* CaRhPd2Ga4 (R-3m): r²SCAN first-neighbor distance r(Pd–Ga) 2.57 Å, first-neighbor distance r(Rh–Ga) 2.59 Å, first-neighbor distance r(Ca–Ga) 3.09 Å
* monoclinic AuMnCl₄ (C2/c): r2SCAN+U+rVV10 hole eff. mass (17° from a) 2.4 m0, effective hole mass along a direction tilted 17° from the normal to the a–b plane 8.9 m0
* YAg3Ga (Pmmn): r²SCAN real part of the dielectric constant at a wavelength of 633 nm -1.9, imaginary relative permittivity (2nk) at 633 nm 12
* C11H14ClNO2 (P21): r2SCAN+rVV10 density-of-states mass of conduction electrons 7.6 m0, effective density of states in the conduction band at room temperature 5.2e+20 per cm³, energy separation between the two lowest conduction bands 0.00 eV, hole effective mass m_h* 5.2 m0, valence-band density-of-states effective mass 9.8 m0, effective density of states in the valence band at room temperature 7.7e+20 per cm³